DFT results

Task: estimate the r2SCAN+U+rVV10 result for KTiVCl6 in C2/c.
Answer: energy above the ground-state hull 10 meV per atom and mass per unit volume 2.43 g/cm^3

Task: estimate the r2SCAN+rVV10 result for tetragonal Ba$_4$ZnGa in P4/mmm.
Answer: shortest Ba–Ga distance 3.46 Å and shortest Ba–Zn distance 3.47 Å